Computed values

compound; system; theory; remark; minimum energy thermochemically required for the reaction at 0 K [eV]
gas-phase electron-impact dissociative ionization SeO2(OH)2 + e⁻ → OH⁺ + SeO2(OH) + 2e⁻; -; CCSD(T)//ωB97X-D3(BJ); not checked against measurements; 15.87
gas-phase dissociative ionization e⁻ + LuMe → Lu + CH3⁺ + 2 e⁻; -; CCSD(T)//ωB97X-D3(BJ); "not checked against measurements; an atom's spin-orbit lowering may be too small"; 12.96
gas-phase dissociative electron attachment e⁻ + ScCp → Sc + Cp⁻; -; PBE0-D3(BJ)//ωB97X-D3(BJ); not checked against measurements; 2.04
the gas-phase dissociative ionization e⁻ + RhHCl2 → RhCl2 + H⁺ + 2 e⁻; -; PBE0-D3(BJ)//ωB97X-D3(BJ); "not checked against measurements; a ground state's spin is unsure"; 15.90
gas-phase dissociative electron attachment e⁻ + ZnEt(NHtBu) → Zn(NHtBu) + C2H5⁻; -; PBE0-D3(BJ)//ωB97X-D3(BJ); not checked against measurements; 3.25
the gas-phase dissociative electron attachment e⁻ + Mo(iPrCp)2H → Mo(iPrCp)H⁻ + iPrCp; -; PBE0-D3(BJ)//ωB97X-D3(BJ); "not checked against measurements; a ground state's spin is unsure"; 4.09
electron-induced ion-pair dissociation of gaseous CuCl(NH3) into NH3⁺ and CuCl⁻; -; CCSD(T)//ωB97X-D3(BJ); not checked against measurements; 10.73
gas-phase dissociative ionization e⁻ + HfMeCl2 → HfCl2⁺ + CH3 + 2 e⁻; -; CCSD(T)//ωB97X-D3(BJ); not checked against measurements; 10.65
gas-phase dissociative ionization e⁻ + SnH2(OMe) → SnH2 + OCH3⁺ (rearranged) + 2 e⁻; -; B2GP-PLYP-D3(BJ)//ωB97X-D3(BJ); not checked against measurements; 9.36
AlCl(NH3) + Cl⁺ + 2e⁻ channel in the electron ionization of gas-phase AlCl2(NH3); -; r2SCAN-D4//ωB97X-D3(BJ); not checked against measurements; 17.05
the gas-phase dissociative electron attachment e⁻ + ZrCl(OEt) → ZrCl + OEt⁻; -; CCSD(T)//ωB97X-D3(BJ); "not checked against measurements; a ground state's spin is unsure"; 3.80
electron-impact fragmentation of InH(NH2) gas into the cation In(NH2)⁺ and the atomic anion H⁻; -; r2SCAN-D4//ωB97X-D3(BJ); not checked against measurements; 8.36
gas-phase dissociative electron attachment e⁻ + nPr → CH3CH2CH⁻ + H; parent molecule: propyl radical; ωB97M-V//ωB97X-D3(BJ); not checked against measurements; 4.07
formation of the loosely bound complex GaCl2(PH3)⁻ and a free Cl atom by DEA to GaCl3(PH3) in the gas phase; -; PBE0-D3(BJ)//ωB97X-D3(BJ); not checked against measurements; 1.68
Br-atom loss on electron ionization of gaseous CBrI (products: CI⁺ + Br + 2 e⁻); -; PBE0-D3(BJ)//ωB97X-D3(BJ); -; 11.51
gas-phase dissociative electron attachment e⁻ + Si(NMe2)(OH) → Si(NMe2) + OH⁻; -; B2GP-PLYP-D3(BJ)//ωB97X-D3(BJ); not checked against measurements; 3.36
Rh⁻ formation from gaseous Rh(OAc) by electron attachment with loss of neutral OAc; -; r2SCAN-D4//ωB97X-D3(BJ); "not checked against measurements; an atom's spin-orbit lowering may be too small"; 2.33
H⁻ formation via the gas-phase ion-pair process ZnH + e → H⁻ + Zn⁺ + e; -; PBE0-D3(BJ)//ωB97X-D3(BJ); not checked against measurements; 9.62
gas-phase dissociative electron attachment e⁻ + Zr(NMe2)(OH)3 → Zr(OH)3⁻ + NMe2; -; B2GP-PLYP-D3(BJ)//ωB97X-D3(BJ); not checked against measurements; 3.46
gas-phase ion-pair formation e⁻ + TiCl4(NCMe) → TiCl4⁻ + MeCN⁺ + e⁻; NCMe: acetonitrile; B2GP-PLYP-D3(BJ)//ωB97X-D3(BJ); not checked against measurements; 9.84
the gas-phase dissociative electron attachment e⁻ + GeMe(OH)3 → Ge(OH)3⁻ + CH3; -; CCSD(T)//ωB97X-D3(BJ); not checked against measurements; 1.04
the gas-phase dissociative electron attachment e⁻ + WFCl → WCl⁻ + F; -; CCSD(T)//ωB97X-D3(BJ); "not checked against measurements; a ground state's spin is unsure"; 4.35
the gas-phase dissociative ionization e⁻ + GeMe(OH) → Ge(OH)⁺ + CH3 + 2 e⁻; -; B2GP-PLYP-D3(BJ)//ωB97X-D3(BJ); not checked against measurements; 9.55
gas-phase ion-pair formation e⁻ + ZnEt(vinyl) → ZnEt⁺ + C2H3⁻ + e⁻; -; CCSD(T)//ωB97X-D3(BJ); not checked against measurements; 9.81